With PBEsol, we obtain for an adatom of silicon on the Si–Zr-terminated (111) facet of ZrSi in the CrB structure (most stable bulk-truncated termination) (remark: not checked against measurements) an effective formation energy with chemical potentials set by the stoichiometric bulk crystal at 300 °C of 0.37 eV. With ωB97X-D3(BJ), we obtain for gaseous TiH2F⁻ (triplet, anion of: fluorodihydridotitanium) a distance between the central Ti atom and a coordinating H atom of 1.867 angstrom, a distance between the titanium and fluorine atoms of 1.876 angstrom, an angle subtended at Ti by F and H of 122 deg and a H–Ti–H interatomic angle of 115 deg. Calculations on an adlayer of CH2CHCH2 on Si-terminated PtSi(011) (axes b < a < c) (1.58 nm² cell) with r2SCAN+rVV10//rev-vdW-DF2 (remark: not checked against measurements; the surface itself rearranges; a forced packing, past saturation) yield an integral formation energy per adsorbate at 8.2 nm⁻², CH4(g)/H2(g) references of 3.39 eV and an integral formation energy per adsorbate at 8.9 nm⁻², CH4(g)/H2(g) references of 3.66 eV. With ωB97X-D3(BJ), we obtain for gaseous Mo(MeCp)2⁻ (doublet, anion of: bis(methylcyclopentadienyl)molybdenum) a Mo partial atomic charge (Hirshfeld) of 0.30 e, a Hirshfeld charge on each methylcyclopentadienyl ligand of -0.65 e, a Hirshfeld atomic spin population of molybdenum of 0.84 and a Hirshfeld spin population on each methylcyclopentadienyl ligand of 0.08. With r2SCAN-D4//ωB97X-D3(BJ), we obtain for the unimolecular decomposition of GeF(OH)(g) to Ge(OH)(g) and F(g) (remark: not checked against measurements) an energy required to break the bond at T = 0 K of 5.66 eV. Calculations on a Ga atom (bonded to 4 O; 3.24 Å from the defect) at interstitial H (charge -1; as H on metal; nearest metals Ga at 1.6 Å, Ga at 2.3 Å, In at 2.5 Å, Ga at 3.0 Å and Ga at 3.2 Å) in amorphous InGaZnO4 quenched at 270 K/ps with r²SCAN (remark: such values missed their lab check; a learned potential made the glass; usually not the lowest form at this charge) yield a quadrupole interaction constant C_Q of the ⁷¹Ga nucleus of -15.8 MHz and a ηQ of 0.73. Calculations on an O atom (bonded to 2 In, 1 Ga and 1 Zn; 3.19 Å from the defect) at an O vacancy holding one H (charge +1; as H on metal; the missing O was bonded to 1 In and 2 Ga; nearest metals Ga at 2.0 Å, In at 2.0 Å, Ga at 2.4 Å, Ga at 3.5 Å and Zn at 3.5 Å) in a-In–Ga–Zn–O with cation ratio In:Ga:Zn = 2:3:1 with HSE06 on r2SCAN geometries (remark: such values missed their lab check; a learned potential made the glass) yield a ¹⁷O C_Q of -3.01 MHz. Calculations on fragmentation of a free AuS molecule into atomic gold and the S⁻ anion upon electron capture with PBE0-D3(BJ)//ωB97X-D3(BJ) (remark: not checked against measurements; includes a large, rough spin-orbit shift) yield an Eth (thermochemical, 0 K) of 0.68 eV. With r²SCAN, we obtain for In-doped 3C-SiC (F-43m) with 3.12% of the C sites substituted (1.5×10²¹ cm⁻³) (periodically repeated neutral dopants, lattice constants fixed at the undoped r2SCAN values, no SOC) (remark: not checked against measurements) a computed mean energy of the second-lowest majority-spin impurity band in the gap (above the valence band edge) of 1.61 eV, a computed bottom of the second-lowest majority-spin impurity band in the gap (above the valence band edge) of 1.48 eV, a computed top of the second-lowest majority-spin impurity band in the gap (above the valence band edge) of 1.83 eV, a filling of the second-lowest majority-spin impurity band in the gap of 100 %, a share on In of the second-lowest majority-spin impurity band in the gap of 31 % and a fraction of the second-lowest majority-spin in-gap impurity band localized on the neighbors of In of 24 %. With binary-encounter-Bethe (BEB) theory on Hartree-Fock orbitals with an ωB97M-V threshold, we obtain for gaseous W(NH2) (name: amidotungsten) (remark: not checked against measurements; Hartree-Fock's electronic state may differ from DFT's; a ground state's spin is unsure) a total cross section for ionization by electron impact at 50 eV of 8.51 Å², a total cross section for ionization by electron impact at 70 eV of 8.55 Å², a total cross section for ionization by electron impact at 100 eV of 8.07 Å², a total cross section for ionization by electron impact at 200 eV of 6.23 Å², a total cross section for ionization by electron impact at 500 eV of 3.62 Å² and a total cross section for ionization by electron impact at 1000 eV of 2.19 Å². With PBEsol + Boltzmann transport, we obtain for bcc Mo(211) with one adsorbed Mo atom per cell (146 Å² surface supercell) (remark: the same calculation in r2SCAN missed its lab check) a surface diffuseness 1 − p (0 = fully specular) of 0.634, a direction-averaged (ρ − ρ_bulk)·d per surface of a thick film of 7.07 μΩ cm nm, a resistivity increase due to surface scattering times film thickness, per surface, for thick films carrying current along [1-1-1] of 6.35 μΩ cm nm, a resistivity increase due to surface scattering times film thickness, per surface, for thick films carrying current along [01-1] of 7.79 μΩ cm nm, a σ_diff per defect of 30.2 Å² and a Δ(ρd) at 1 defect/nm², relative to the clean surface of 3.37 μΩ cm nm. Calculations on the gas-phase EI fragmentation SiHCl + e⁻ → [SiH]⁺ + Cl + 2e⁻ with CCSD(T)//ωB97X-D3(BJ) (remark: not checked against measurements) yield an Eth (thermochemical, 0 K) of 12.30 eV. Calculations on gaseous AlH(NiPr2)⁺ (singlet, cation of: (diisopropylamido)hydridoaluminium) with ωB97X-D3(BJ) yield a ZPE of 5.508 eV. With ωB97M-V//ωB97X-D3(BJ), we obtain for gaseous RhF3 (name: rhodium trifluoride) a Rh 4d contribution to the orbital from which the electron is removed in vertical ionisation of 76 %, a F 2p contribution to the orbital from which the electron is removed in vertical ionisation of 13 %, a Rh 5s contribution to the orbital from which the electron is removed in vertical ionisation of 9 % and a root-mean-square (RMS) radius of the orbital from which the electron is removed in vertical ionization of 1.1 angstrom. Calculations on Pt on Zr's site in monoclinic ZrO2 (P21/c) with HSE06 (remark: spin-orbit coupling matters here, and is left out; less sure for a partly filled d or f shell; a charge may not be stable; the carriers may be the host's own; the host's gap may be too narrow) yield a (2+/+) thermodynamic transition level above the valence band edge of 0.05 eV and a (2+/+) thermodynamic transition level below the conduction band edge of 5.21 eV. With DD-PBE0 on r2SCAN geometries, we obtain for one excess Cs atom in organosilicate low-k dielectric (SiCOH) with 1/4 of bridges as CH2 (charge q = +1, EF − E_VBM = Eg/2, mean of the per-cell minimum-energy sites) (remark: not checked against measurements; the glass is a bond-switching model) a solution energy relative to a free cesium atom of -2.73 eV.